First-principles data

According to HSE06, Sr2TlAsI2 [P-6m2] (under biaxial strain of +2.25% in the (0001) plane) has a computed E_gap of 0.88 eV.
According to PBEsol, TiV2 [Fd-3m] (on the lattice of HfV2) has a computed E_gap of 0.00 eV.